CuGaSSe (Cc, no. 9), +2.4% biaxial strain in the (100) plane by PBE -> length of lattice vector a 7.821 Å, unit cell dimension b 8.026 Å, unit-cell parameter c 6.884 Å, mass per unit volume 4.662 g/cc, average nearest-neighbor distance ⟨d_NN⟩ 2.372 Å, d_min(Se–first shell) 2.462 Å
ordered W0.5Mo0.5S3 (P4mm, no. 99) by vdW-DF-cx (remark: doubtful: it relaxed to a cell whose proportions differ from the given one's by over 8%) -> lowest zone-centre optic mode frequency (negative when imaginary) -96.69 cm-1